Q: What does HSE06 give for Mg₂BaS₃ [Immm]?
A: The computed E_gap is 2.94 eV.

Task: estimate the r2SCAN+rVV10 result for CdMgTeSe [R3m].
Answer: crystallographic density D_x 4.69 g/cm^3, energy above the lowest-energy combination of other phases 72 meV/atom and E_coh per atom 3.01 eV per atom